Calculated properties

At the r2SCAN+rVV10 level, atomic Cl adsorbed on hydroxylated MgO(111), with 13.1 bridging OH per nm² (coverage 1.09 per nm²) (remark: the gap nearly closes, so it's sensitive to the cell and method) shows a q<sub>ads</sub> (Bader, net) of -0.68 e, an adsorption-induced vacuum level shift of 2.73 eV and an absolute value of the Hirshfeld magnetic moment on the adsorbate of 0.18 μ_B.
At the HSE06 on r2SCAN geometries level, an O atom (neighbours Ga at 1.91 Å (which has 3 O), Zn at 1.95 Å (4 O), In at 2.37 Å (5 O), In at 2.38 Å (5 O); 2.19 Å from the defect) at an O vacancy (charge +1; the missing O was bonded to 2 In and 2 Ga; nearest metals Ga at 1.8 Å, Ga at 2.1 Å, In at 2.2 Å, In at 2.5 Å and Zn at 3.3 Å) in amorphous In-Ga-Zn oxide (In:Ga:Zn = 2:3:1) (remark: a learned potential made the glass; this form is never the stable one in HSE06) shows an atomic s spin population ρ<sub>s</sub> in the PAW sphere of 0.012 electrons and a l = 1 projected spin population in the atom's PAW augmentation sphere of 0.066 electrons.
At the rev-vdW-DF2 level, SiH3OC(CH3)(CHC(CH3)(O)) adsorbed on Sc/Si-terminated ScSi(010) (axes c < a < b) (remark: the program warned about an electronic state; a lower, chelated state may have been missed) shows a smallest bond length between C of the adsorbate and Sc of the surface of 2.42 angstrom, a smallest bond length between O of the adsorbate and Sc of the surface of 2.01 angstrom, a smallest bond length between H of the adsorbate and Sc of the surface of 1.98 angstrom, a minimum Si-Si bond length between adsorbate and surface of 2.74 angstrom, a smallest bond length between Si of the adsorbate and Sc of the surface of 2.78 angstrom and a longest C-C bond length in the adsorbate of 1.52 angstrom.
At the dielectric-dependent range-separated hybrid r2SCAN level, an interstitial S atom located within the sheet of suspended single-layer Janus 2H-MoSSe shows a lowest-energy charge state for a mid-gap Fermi level of 0.00 e, a most positive stable charge state of 2 e and a lowest thermodynamically stable charge state of -1 e.
According to B2GP-PLYP-D3(BJ)//ωB97X-D3(BJ), the I-loss channel forming VI<sub>2</sub>⁻ in DEA to gaseous VI<sub>3</sub> (remark: not checked against measurements; an electronic state is unsure) has a 0 K thermochemical limit for the reaction of 0.13 eV.
According to r2SCAN+rVV10, perovskite SrTiO3 with 2 Ga for Ti and 1 O vacancy in 4 formula units (lowest arrangement found, stress-free, space group Amm2, pseudocubic axes a ≤ b ≤ c) (remark: this method missed its lab check; omits the quantum motion that keeps real SrTiO3 non-polar) has a soft-mode frequency ω<sub>s</sub> in the a direction of 106 cm⁻¹, a soft-mode wavenumber along b of 95 cm⁻¹, a soft-mode frequency ω<sub>s</sub> in the c direction of 116 cm⁻¹, a proportion of the ionic dielectric response along a arising from the soft phonon of 0.12, a soft-mode fraction of the ionic dielectric constant along b of 0.51 and a relative weight of the soft mode in the phonon part of the permittivity (E ∥ c) of 0.29.
According to TASK on r2SCAN+rVV10 geometries, the short-circuited Ru(0001)/Pca2_1-Hf<sub>0.5</sub>Zr<sub>0.5</sub>O<sub>2</sub>(111)/Ru(0001) heterostructure (6 cation planes thick, ordered alloy, hcp Ru strained to fit the film, abrupt single-domain model, polarization counted from cubic fluorite, with 1/2 F added for each outermost cation at its top interface, polarized away from the top interface) (remark: not checked against measurements) has a through-thickness electric field in the film (positive along P, negative against it) of 2.7 MV/cm.
At the r2SCAN-D4//ωB97X-D3(BJ) level, the gas-phase dissociative electron attachment e⁻ + RhCp(CO)(N2) → RhCp(CO)⁻ + N2 (remark: not checked against measurements) shows a 0 K thermochemical limit for the reaction of -0.33 eV.
According to r2SCAN+rVV10, rutile TiO<sub>2</sub> ((001) film clamped to the lattice of IrO2, space group P42/mnm, the ideal rutile cell's axes a ≤ b) (remark: not checked against measurements) has a lattice parameter a of 4.474 angstrom, a b-axis lattice constant of 4.474 angstrom, a unit-cell dimension c of 3.002 angstrom and a V<sub>f</sub>.u. of 30.04 Å³.
At the DFT (r2SCAN) level, lanthanum and niobium co-doped HfO<sub>2</sub>, monoclinic P21/c polymorph, 3.12% and 3.12% of cation sites respectively (stress-free, one quasi-random Hf30LaNbO64 cell) (remark: not checked against measurements) shows a pseudocubic lattice parameter, shortest axis of 5.131 angstrom, a middle pseudocubic lattice parameter of 5.197 angstrom and a long-axis lattice parameter of the pseudocubic cell of 5.305 angstrom.
At the DFT (r2SCAN) level, an N dangling bond (backed by two Si) near the interface of Si<sub>3</sub>N<sub>4</sub> on Si(001) (4.1 Å into the amorphous Si3N4 from interface 2, total charge 0, reaction: N• + H2 → N-H + H) (remark: one path at one site in one model; the start was held apart, and is no minimum; the H2 is bound to the site; the released atom ends up bonded, not free; a doubtful saddle; no saddle lies above both ends; a carrier stays in the bands, so the reacting atoms have another charge; only H's modes are counted; not checked against measurements) shows a change in forward barrier height due to zero-point energy, for hydrogen of 0.000 eV, a ZPE correction to the forward barrier (D) of 0.000 eV, a zero-point vibrational energy correction to the reverse activation barrier, ordinary hydrogen (¹H) of -0.084 eV, a zero-point correction to the reverse barrier with deuterium of -0.059 eV, a ΔE<sub>ZPE</sub> (reaction, H) of 0.084 eV and a zero-point energy contribution to ΔE of reaction, with deuterium of 0.059 eV.
At the DFT (r2SCAN) level, the Nb (bcc) Sigma 13 (320)[001] STGB (remark: not checked against measurements) shows a separation work of 3.75 J m⁻².